First-principles data

## interstitial O near the interface of Al2O3 on Ga-terminated GaAs(001), 0.5 Å into the GaAs from interface 2, the lower cation-terminated (001) face of GaAs against Al2O3, bonded to 1 As + 1 Ga at charge 0, bonded to 1 Al + 2 Ga at charge -2
HSE06 results
remark: one site in one model; one charge is only metastable; its depth differs with its charge; this method missed its lab check
transition level above valence band of GaAs (0/-1): 1.79 eV
transition level below conduction band of GaAs (0/-1): -0.54 eV
transition level above valence band of amorphous Al2O3 (0/-1): 4.55 eV
transition level below conduction band of amorphous Al2O3 (0/-1): 0.88 eV

## O-vacancy defect near the interface between HfO2 and GaAs(110), 0.8 Å into the amorphous HfO2 from interface 1, the upper (110) face of GaAs against HfO2, at a site bonded to 1 Ga + 2 Hf
HISS results
remark: one site in one model; one charge is only metastable; the same calculation in HSE06 missed its lab check
transition level above valence band of GaAs (+1/0): -0.12 eV

## interstitial H near the pseudomorphic In0.5Ga0.5P/GaAs(001) interface, site 4.2 Å into the GaAs layer from interface 1, +1 charge state bonded to 1 As + 1 Ga, -1 charge state bonded to 1 Ga
HSE06 results
remark: one site in one model; a metastable level; this method missed its lab check
transition level above valence band of GaAs (+1/0): 1.22 eV
transition level below conduction band of GaAs (+1/0): 0.03 eV
transition level above valence band of In0.5Ga0.5P (+1/0): 1.57 eV
transition level below conduction band of In0.5Ga0.5P (+1/0): 0.19 eV
transition level above valence band of GaAs (0/-1): 0.41 eV
transition level below conduction band of GaAs (0/-1): 0.84 eV